First-principles data

- BiSc2O2 (I4/mmm), (102) surface: DFT-PBEsol E_surf 0.85 J m-2
- orthorhombic Pd4AlSb (Pnma, no. 62), (102) slab: DFT-r2SCAN E_surf 1.27 J m-2
- orthorhombic Y2Zr3Ge4 (Pnma, no. 62), (010) slab: r²SCAN+rVV10 E_surf 1.51 J m-2
- tetragonal LaAl11 (I41/amd, no. 141), (112) slab: DFT-r2SCAN E_surf 0.93 J m-2
- tetragonal Cu2Au3 (I4/mmm, no. 139), (105) slab: DFT-r2SCAN E_surf 1.08 J m-2; vs expt.: Cu0.4Au0.6 (alloy): mean surface energy 0.91 J/m² (1123 K)
- tetragonal Al2SnTe (I-42d, no. 122), (110) slab: DFT-r2SCAN E_surf 0.57 J m-2
- Ce5Zr3O16 (C222), (221) surface: r²SCAN+rVV10 E_surf 1.18 J m-2
- monoclinic WGa15Ge4Sb8Te4 (Cm, no. 8), (111) slab: r²SCAN+rVV10 E_surf 0.70 J m-2
- orthorhombic HfFeAl (Cmcm, no. 63), (011) slab: DFT-r2SCAN E_surf 2.31 J m-2
- Ni3O2(BO3) (Pbam), (101) surface: DFT-r2SCAN E_surf 1.27 J m-2
- trigonal ZrPd2P2 (P-3m1, no. 164), (10-13) slab: DFT-r2SCAN E_surf 0.88 J m-2
- rhombohedral bismuth arsenide (BiAs) (R3m, no. 160), (11-20) slab: rev-vdW-DF2 E_surf 0.67 J m-2
- hibonite (calcium hexaluminate), (10-13) slab: DFT-r2SCAN (remark: may be polar) E_surf 2.36 J m-2
- trigonal V4Pt2CN (P-3m1, no. 164), (10-11) slab: DFT-r2SCAN E_surf 2.26 J m-2
- InBF4 (Pnma), (110) surface: r²SCAN+rVV10 (remark: perhaps lowered by a distortion) E_surf 0.19 J m-2
- monoclinic GdMo5O8 (P21/c, no. 14), (011) slab: DFT-r2SCAN E_surf 1.29 J m-2
- tetragonal Ni5GeP (P4/mmm, no. 123), (101) slab, no spin: DFT-PBEsol E_surf 1.99 J m-2
- triclinic Mg4Ti5MoO16 (P1, no. 1), (01-2) slab: DFT-r2SCAN E_surf 1.11 J m-2
- FeB-type YPt (Pnma), (101) surface: DFT-r2SCAN E_surf 1.31 J m-2
- TlVO3 (Pbcm), (010) surface: r²SCAN+rVV10 E_surf 0.52 J m-2
- CsSbI4 (C2/c), (10-1) surface: r²SCAN+rVV10 E_surf 0.21 J m-2
- orthorhombic MgHg4Te5 (Cmc21, no. 36), (100) slab: r²SCAN+rVV10 E_surf 0.22 J m-2
- tetragonal LaIr2In7 (I4/mmm, no. 139), (116) slab: DFT-r2SCAN E_surf 0.94 J m-2
- rhombohedral Er2GaAl3 (R-3m, no. 166), (02-21) slab: DFT-r2SCAN E_surf 1.40 J m-2